Computed values

Task: estimate the RPBE ΔSCF on r2SCAN+rVV10 geometries result for a surface Ir atom (bonded to 9 Ir, and to Cl and Mo of the adsorbate; 0.1 Å above the adsorbate-free surface's top heavy atom) beside the adsorbed product of the step MoO2Cl2 → MoOCl2* + O* on uncovered (111) face of iridium (coverage 0.98 per nm²) (remark: its lab check passed, but had no case like this; the product may have lower forms).
Answer: core-level Ir 4f7/2 binding energy (from the Fermi level, calibrated to one measured line) 60.58 eV and core-level Ir 4f7/2 binding-energy shift (relative to the substrate's own line) -0.23 eV